r2SCAN+rVV10//rev-vdW-DF2 gives the reaction CH2CH* → CH2C* + H* on Si-terminated ZrSi2(021) (axes c < a < b) (remark: not checked against measurements) a reaction energy with each species adsorbed separately of 0.33 eV.
RPBE//rev-vdW-DF2 predicts that atomic N adsorbed on Al-terminated Al3Ta(110) (remark: the same calculation in rev-vdW-DF2 missed its lab check) has a ΔEf [NH3(g)/H2(g) reference] of 0.42 eV.